Calculated properties

compound, space group, system, functional, remark, result
NiSi2, Fm-3m, Ru on Ni's site, RPBE, not checked against measurements, relaxation volume 2.8 Å³; slope of the formation energy with tensile biaxial strain in the (001) plane -14 meV/%; slope of the formation energy with tensile strain under uniaxial stress along [100] -4 meV/%
β-Si3N4, -, "antimony incorporated on the nitrogen sublattice (Sb(N)), most favourable atomic arrangement for each defect charge", r²SCAN, not checked against measurements, "relaxation volume (charge +2, Fermi level at the valence band top) 20.6 Å³; relaxation volume (charge +2, Fermi level at the conduction band bottom) 25.2 Å³; slope of the formation energy with tensile biaxial strain in the (001) plane (charge +2, Fermi level at the valence band top) -852 meV/%; slope of the formation energy with tensile strain under uniaxial stress along [100] (charge +2, Fermi level at the valence band top) -246 meV/%"
InGaZnO4, P2/m, "nitrogen incorporated on the oxygen sublattice (N(O)), ordered cations, ground-state configuration in each charge state", HSE, not checked against measurements, "relaxation volume (charge -1, Fermi level at the valence band top) 1.3 Å³; relaxation volume (charge -1, Fermi level at the conduction band bottom) -2.4 Å³; slope of the formation energy with tensile biaxial strain in the (001) plane (charge -1, Fermi level at the valence band top) -66 meV/%; slope of the formation energy with tensile strain under uniaxial stress along [100] (charge -1, Fermi level at the valence band top) -18 meV/%"
m-ZrO2, -, "titanium incorporated on the zirconium sublattice (Ti(Zr)), most favourable atomic arrangement for each defect charge", HSE, not checked against measurements, relaxation volume (charge 0) -5.4 Å³; slope of the formation energy with tensile biaxial strain in the (001) plane (charge 0) 111 meV/%; slope of the formation energy with tensile strain under uniaxial stress along [100] (charge 0) 34 meV/%
fluorite-type CoSi2, Fm-3m, "interstitial H, in the lowest form on its migration path", r²SCAN, not checked against measurements, relaxation volume 2.4 Å³
3C-SiC, F-43m, "vacancy of C, in its lowest form at each charge", DD-r²SCAN, not checked against measurements, "relaxation volume (charge +1, Fermi level at the valence band top) -1.2 Å³; relaxation volume (charge +1, Fermi level at the conduction band bottom) -1.5 Å³; slope of the formation energy with tensile biaxial strain in the (001) plane (charge +1, Fermi level at the valence band top, minimum over orientations) -37 meV/%; slope of the formation energy with tensile biaxial strain in the (001) plane (charge +1, Fermi level at the valence band top, maximum over orientations) 146 meV/%; slope of the formation energy with tensile strain under uniaxial stress along [110] (charge +1, Fermi level at the valence band top, minimum over orientations) -20 meV/%; slope of the formation energy with tensile strain under uniaxial stress along [110] (charge +1, Fermi level at the valence band top, maximum over orientations) 77 meV/%"
Rh, Fm-3m, argon substitutional (Ar(Rh)), r²SCAN, -, relaxation volume (216-site supercell) 7.8 Å³; distance from the defect atom to the nearest Rh atom 2.77 Å; Bader charge of the Ar defect atom -0.10 e
alpha-quartz SiO2, P3221, "interstitial vanadium (V, which isn't a vacancy), in the lowest form on its migration path", HSE, not checked against measurements, "relaxation volume (charge +2, Fermi level at the valence band top) 4.6 Å³; relaxation volume (charge +2, Fermi level at the conduction band bottom) 38.3 Å³"
θ-Al2O3, C2/m, "Si on Al's site next to a vacancy of Al, in its lowest form at each charge", HSE, not checked against measurements, "relaxation volume (charge -2, Fermi level at the valence band top) -2.5 Å³; relaxation volume (charge -2, Fermi level at the conduction band bottom) -17.0 Å³; slope of the formation energy with tensile biaxial strain in the (001) plane (charge -2, Fermi level at the valence band top) 154 meV/%; slope of the formation energy with tensile strain under uniaxial stress along [100] (charge -2, Fermi level at the valence band top) -86 meV/%"
diamond (C), -, "boron interstitial defect (B(i)), lowest-energy state along the hop path", GGA-PBEsol, a rival form or path lies close; the same calculation in r2SCAN missed its lab check, "relaxation volume (charge +1, Fermi level at the valence band top) 11.1 Å³; relaxation volume (charge +1, Fermi level at the conduction band bottom) 11.9 Å³"
B2 NiAl, Pm-3m, yttrium incorporated on the aluminum sublattice (Y(Al)), GGA-PBEsol, not checked against measurements, relaxation volume 13.9 Å³; slope of the formation energy with tensile biaxial strain in the (001) plane -104 meV/%; slope of the formation energy with tensile strain under uniaxial stress along [100] -31 meV/%
MoSi2, I4/mmm, copper incorporated on the molybdenum sublattice (Cu(Mo)), r²SCAN, -, relaxation volume (225-site supercell) 0.2 Å³; distance from the defect atom to the nearest Si atom 2.62 Å; Bader charge of the Cu defect atom 0.02 e